Calculated properties

At the PET-OMAD-S (machine-learned potential) level, Ta₂V (space group #139) shows an elastic stiffness coefficient c44 of 24.74 GPa, a Poisson's ratio ν_H in the Hill approximation of 0.414, a v_L (polycrystal) of 3.898 km s⁻¹, a transverse wave speed c_T in a polycrystalline solid of 1.490 km s⁻¹ and a Debye temperature from elastic wave velocities of 199.2 K.